We ran r²SCAN+U+rVV10 on potassium cadmium manganese chloride (K2CdMnCl6) (#225) and found that its total magnetic moment per atom is 0.00 Bohr magnetons per atom.